First-principles data

We ran RPBE on Ti substituting for Si at the asymmetric 82° grain boundary (-1 3 -2)/(-1 0 1) in C54 TiSi2 (lowest arrangement found, 9.93 antisite atoms per nm², with a the shortest axis and c the longest) (remark: not checked against measurements; a lower structure may exist; may depend on the cell's size) and found that its segregation energy averaged over the antisite atoms (from a substitutional site in bulk TiSi$_{2}$, negative = favourable) is -1.22 eV. When an In atom (bonded to 5 O and 1 H; to 5 O without the defect; 2.39 Å from the defect) at an O vacancy holding two H (charge +2; as one H on metal and a hydroxyl; the missing O was bonded to 1 In, 1 Ga and 1 Zn; nearest metals Ga at 1.8 Å, In at 2.4 Å, Zn at 2.5 Å, Zn at 3.0 Å and Ga at 3.6 Å) in InGaZnO$_{4}$ in the amorphous state is calculated with r²SCAN (remark: such values missed their lab check, which had only other elements; a learned potential made the glass), the ¹¹⁵In quadrupolar coupling constant C_Q is -323 MHz and the EFG asymmetry parameter η is 0.72. We ran r2SCAN+rVV10 on the reaction N-H* + Hf(MeCp)2Me(OMe) → N-Hf(MeCp)2Me* + MeOH (Hf(MeCp)2Me(OMe) = methoxo(methyl)bis(methylcyclopentadienyl)hafnium) on amorphous Si3N4 with 4.3 NH2 and 4.3 NH per nm² (1.16 nm² cell) (remark: this method missed its lab check on barriers; its edge-sharing tetrahedra may be unusually reactive; one patch of a glass that a learned potential made; the slab has a lower form) and found that its activation energy from the adsorbed state is 0.96 eV and its transition-state level, with the zero of energy at the separated reactants is -0.08 eV. We ran r²SCAN on Li$_{2}$PdIn (space group F$\bar{4}$3m, cubic) (remark: not checked against measurements) and found that its Fermi surface area (both spin channels included) is 33.8 Å⁻², its v$_{F}$ (Fermi-surface average) is 9.95 ×10⁵ m/s and its density of states at the Fermi level is 0.353 states/(eV atom). We ran r²SCAN on the (H$_{\mathrm{i}}$ + V$_{\mathrm{As}}$) complex in CuAu-I ordered InGaAs$_{2}$ (space group P$\bar{4}$m2, tetragonal) (In/Ga ordered on alternating (001) planes (real alloy mostly random), charge state 0, Cs symmetry) (remark: the structure may be metastable in r2SCAN) and found that its defect bond length d_H-Ga from a single-k-point calculation in the 64-site supercell is 1.573 Å and its total magnetic moment (spin contribution) is 0 μ_B. When BuSH adsorbed on bare Si(100), with buckled dimers (p(2×2)) (non-dissociative adsorption, θ = 0.85 nm⁻²) is calculated with r2SCAN+rVV10, the shortest S(adsorbate)-Si(surface) bond length is 2.32 Å and the largest change in S–H bond distance upon adsorption is 0.018 Å. When interstitial Al in α-Al2O3 (space group R-3c) (charge +3, atom: Al with 6 O at 1.85 Å and 2 Al at 2.31 Å, part of the defect) is calculated with HSE06 ΔSCF on r2SCAN geometries (remark: such values missed their lab check, which had only other elements), the Al 2p core-level shift relative to the perfect crystal is 1.38 eV. We ran GGA-PBEsol on Ti-site-substituted SrTiO$_{3}$ in the perovskite structure (1 Zr per 4 f.u.) ((001) film, -3% biaxial strain, space group P4, pseudocubic axes with a ≤ b, single domain, T = 0 K, constant strain) (remark: the same calculation in r2SCAN+rVV10 missed its lab check; for one orientation of the dopants; the cell is polar, so this may be a frozen ferroelectric's response; omits the quantum motion that keeps real SrTiO3 non-polar) and found that its average static dielectric constant is 66.9, its out-of-plane static dielectric constant is 43.2, its static dielectric constant ε$_{0}$ in the a direction is 78.8, its static relative permittivity along the b axis is 78.8 and its static permittivity ε$_{c}$ is 43.2. We ran transition-state theory on ωB97M-V//r2SCAN+rVV10 on (cyclopentadienyl)tris(dimethylamido)hafnium adsorbed on a full inhibitor layer of butyltrihydroxysilane (bound by Si(nBu)(OH)3 + OH* → SiC4H11O3* + H2O; 4.2 per nm²), less one molecule per cell, on a-HfO$_{2}$ (6.7 OH/nm²) (1.19 nm² supercell, gas pressure 10 Pa) (remark: not checked against measurements; one patch of a glass that a learned potential made; the reference layer relaxed to a lower form; with estimated vibrations) and found that its log10 θ$_{eq}$ of the intact molecule at 250 °C, neglecting reactions is -5.7. When the band of the torsion of OH bonded to Ge (one mode per cell) at the reacting site after the step O-H* + Hf(NMe2)4 → O-Hf(NMe2)3* + HNMe2 on Ge(100)-(2×1), with one OH and one H on each dimer, and every OH on the same side of the row (1.3 nm² cell) is calculated with GGA-PBEsol (remark: the product may have lower forms), the harm. freq. is 788 cm-1. We ran rev-vdW-DF2 on Al(CH$_{3}$)Br(ads) → Al(CH$_{3}$)(ads) + Br(ads) on Al-terminated Al$_{3}$Ta(110) (remark: the saddle has no imaginary mode on a rigid slab) and found that its stretched Al-Br bond length in the TS geometry (bond breaking) is 3.71 Å, its transition-state net Bader charge of the adsorbate is -0.73 e and its zero-point vibrational energy correction to the forward reaction barrier is -0.01 eV. We ran rev-vdW-DF2//r2SCAN+rVV10 on the reaction [C2H3O2]* + AlMe3 → Me* + [C2H3O2]AlMe2* (AlMe3 = trimethylaluminium) at a full inhibitor layer of acetic acid (bound by AcOH → C2H3O2* + ½ H2; 7.6 per nm²), less one molecule per cell, on pristine Ru(0001) (1.57 nm² supercell) (remark: not checked against measurements) and found that its ΔE$_{r}$ for forming the adsorbed products from the non-interacting reactants is -1.47 eV. We ran HSE06 at r2SCAN's lattice on C on Si's site next to Hf on Si's site in alpha-quartz SiO2 (space group P3221) (charge 0, C1 symmetry, local vibrational mode: the 3rd highest of 5, in a phonon gap) (remark: its lab check passed, but had no case like this; the structure may be metastable in r2SCAN) and found that its harm. freq. is 1013 cm-1. When the (V$_{\mathrm{In}}$ + Zn$_{\mathrm{In}}$) complex in bixbyite indium oxide (space group Ia$\bar{3}$, cubic) (charge -1, spin 1/2, on the In site with 6 O at a mean 2.18 Å and the In site with 6 O at a mean 2.19 Å, about C1 symmetry, nucleus: In with 6 O at 2.14 to 2.35 Å, 3.21 Å from the atom with the most spin) is calculated with DD-PBE0 on HSE06 geometries, the ¹¹⁵In nuclear quadrupole coupling constant is 178 MHz and the N↑ − N↓ in the atom's Voronoi cell is -0.002 electrons. When an isolated system of one neutral yttrium atom and one neutral osmium atom (positive sign corresponds to δ+ on Os, lowest electronic state obtained) is calculated with scalar-relativistic r2SCAN, the dipole moment at R = 0.8 Å is -3.31 D, the dipole moment at R = 0.9 Å is -2.63 D, the dipole moment at R = 1 Å is -2.99 D, the dipole moment at R = 1.1 Å is -3.51 D, the dipole moment at R = 1.2 Å is -3.95 D and the dipole moment at R = 1.3 Å is -4.32 D. When an isolated system of one neutral sodium atom and one neutral argon atom (pair potential normalized to the Coulomb repulsion of the bare nuclei, lowest electronic state obtained) is calculated with scalar-relativistic r2SCAN (remark: not checked against measurements), the screening function at an interatomic distance of 0.9 Å is 0.0253, the screening function at an interatomic distance of 1 Å is 0.0201, the screening function at an interatomic distance of 1.1 Å is 0.0162, the screening function at an interatomic distance of 1.2 Å is 0.0128, the screening function at an interatomic distance of 1.3 Å is 0.00984 and the screening function at an interatomic distance of 1.4 Å is 0.00739. When single Rh atom on suspended pristine graphene, 4% biaxial tension applied (where the atom settles on the sheet) is calculated with r2SCAN+rVV10 (remark: this method missed its lab check), the out-of-plane distance from the center plane of the sheet is 1.73 Å. When a two-quintuple-layer α-In$_{2}$Se$_{3}$ slab (tetrahedral sides away from the van der Waals gap) during interlayer slip from AbBcA-BaCcB to AbBcA-CbAaC (under +1% biaxial strain, stacking listed bottom to top, anions in uppercase) is calculated with r2SCAN+rVV10 (remark: not checked against measurements), the a (fixed at the monolayer value for the given strain) is 4.068 Å, the magnitude of the electrostatic potential step across a lone α-In2Se3 layer on this lattice is 1.345 V, the Δ(V$_{vac}$,top − V$_{vac}$,bottom) is -35.0 mV, the switchable 2D polarization (half the absolute change in out-of-plane dipole moment per unit area) is 0.155 pC/m, the interlayer cohesive energy is 16.14 meV/Å^2 and the theoretical shear strength for interlayer slip is 352 MPa. We ran PBE0-D3(BJ)//ωB97X-D3(BJ) on the gas-phase dissociative ionization e⁻ + SH(NEt2) → SH + NEt2⁺ (rearranged) + 2 e⁻ (remark: not checked against measurements) and found that its thermodynamic threshold (T = 0 K) is 7.58 eV. When CNC(CH3)NC(ads) → CNC(CH2)NC(ads) + H(ads) on Rh(111) at an O precoverage of 9.9 nm⁻² (supercell area of 1.01 nm²) is calculated with RPBE//rev-vdW-DF2 (remark: not checked against measurements; the layer rearranges into a higher form than its reference, and a lower one may exist; the search may have missed a lower arrangement of the layer), the energy change of the surface reaction, each species adsorbed on its own is 1.20 eV. When the aqueous cleavage of the Ge-Si bond of Ge(SiH3)(OH)2-SiH3 (a cluster model of SiGe) by OH⁻ with N(CH3)4⁺ (3 further explicit waters, etchant at 1 mol/L, its parts already together, associative path) is calculated with ωB97M-V/C-PCM//B3LYP-D4 (remark: this method missed its lab check), the ΔG of the product complex vs. separated reactants (25 °C) is -26.8 kJ/mol. We ran HSE on an O atom (bonded to 4 Hf at 2.13 to 2.26 Å; 3.3 Å from the defect's centre; 5.1 Å into the monoclinic HfO2 from the interface) at interstitial H (charge +1; 4.8 Å into the monoclinic HfO2 from the interface) in a stack of monoclinic-phase (001) HfO$_{2}$ on top of a-SiO$_{2}$ (remark: one small model of the interface) and found that its q$_{IAO}$(O) in the ground state is -0.81 e. We ran HSE06 (partly with r2SCAN force constants) + T-matrix and Boltzmann transport on the point defect H$_{\mathrm{i}}$ in B1 magnesium oxide (q = +1, defect density 1×10²⁰ cm⁻³, RTA at 300 K, without phonon-carrier scattering) (remark: the same calculation in r2SCAN missed its lab check on dopants that give free carriers; the defect's scattering is probably a little low) and found that its frequency below which phonons contribute 50% of κ$_{L}$ is 6.0 THz and its cutoff phonon mean free path for 50% accumulation of κ$_{lat}$ is 29 nm. When the aqueous conversion of [Co(C3H2O4)(OH)(H2O)3]⁻ (octahedral, quartet, ligand bound by 2 carboxyl O) to [Co(C3H2O4)(OH)(H2O)2]⁻ (trigonal bipyramidal, quartet, ligand bound by 2 carboxyl O) (balanced by liquid water; ligand, in any protonation state: malonate) is calculated with LC-ωPBE-D3(BJ)/SMD//B3LYP-D4 with no outer waters (remark: not checked against measurements), the standard Gibbs energy change (ΔG°, 25 °C) is -17.5 kJ/mol. When the gas-phase dissociation WCp(CO)(NO) → W(CO)(NO) + Cp is calculated with B2GP-PLYP-D3(BJ)//ωB97X-D3(BJ) (remark: not checked against measurements; the double hybrid and the other functionals disagree; a ground state's spin is unsure; spin-contaminated), the 0 K bond dissociation energy is 5.96 eV. We ran optB88-vdW//rev-vdW-DF2 on the reaction SiH3OCH(CH2N(CH3)2)(CH3)* → SiH2OCH(CH2N(CH3)2)(CH3)* + H* on Ni/Si-terminated NiSi(010) (axes b < a < c) (remark: not checked against measurements) and found that its energy change of the surface reaction, each species adsorbed on its own is -0.77 eV. When the (H$_{\mathrm{i}}$ + V$_{\mathrm{Al}}$) complex in wurtzite aluminum nitride (space group P6$_{3}$mc, hexagonal) (charge 0, spin 1, about Cs symmetry, nucleus: N with 3 Al at 1.87 to 1.89 Å, with the most spin, mean of 2 alike) is calculated with DD-PBE0 on HSE06 geometries, the a$_{iso}$(¹⁴N) is 13.7 MHz, the nitrogen-14 anisotropic hyperfine parameter (A∥ − a)/2 is 17.4 MHz, the quadrupolar coupling constant C$_{Q}$ for nitrogen-14 is 5.18 MHz and the N↑ − N↓ in the atom's Voronoi cell is 0.759 electrons. When gaseous OsOCl3⁺ (triplet, cation of: trichlorooxoosmium) is calculated with ωB97X-D3(BJ), the Hirshfeld charge on Os is 0.72 e, the Hirshfeld charge on O is -0.08 e, the Hirshfeld charge on each Cl atom is 0.12 e, the Os Hirshfeld spin population is 1.10, the O Hirshfeld spin population is 0.20 and the Hirshfeld ρ$_{s}$ per Cl atom is 0.23. We ran RPBE ΔSCF on r2SCAN+rVV10 geometries on an N atom (bonded to 2 H, and to Al and Ni of the surface) of intact adsorbed NH2 on bare NiAl(110) surface (adsorbed at a surface density of 1.08 × 10¹⁴ per cm²) (remark: not checked against measurements) and found that its work-function-corrected N 1s binding energy shift vs. N with 3 bonded H neighbours in NH$_{3}$ vapour (Φ of the adsorbate-free surface added) is -2.87 eV. We ran HISS on a Si dangling bond (backed by two N and one O) with added F near the interface of Si4O5N2 on Si(001) (in the amorphous Si$_{4}$O$_{5}$N$_{2}$, 4.1 Å away from interface 1) (remark: one site in one model; the site was built around H, so may be tight; a lower structure may be missing; not checked against measurements) and found that its passivation reaction energy referenced to molecular F$_{2}$ (E$_{F}$ at Si mid-gap, negative = exothermic) is -4.95 eV and its reaction energy for passivation by HF with release of 1/2 H$_{2}$ (E$_{F}$ at Si mid-gap, negative = exothermic) is -1.91 eV. When the gas-phase dissociative electron attachment e⁻ + i-C3F7OCH3 → (CF3)2CFOCH2 + H⁻ (parent molecule: heptafluoroisopropyl methyl ether) is calculated with ωB97M-V//ωB97X-D3(BJ) (remark: not checked against measurements), the thermodynamic threshold (T = 0 K) is 3.47 eV. We ran rev-vdW-DF2 on the reaction SiClI2* → SiI2* + Cl* on Si-terminated ZrSi2(021) (axes c < a < b) (remark: this method missed its lab check; the saddle has no imaginary mode on a rigid slab; the surface itself rearranges; the saddle is mainly another motion than the bond's breaking) and found that its activation barrier relative to the adsorbed reactant is 0.35 eV.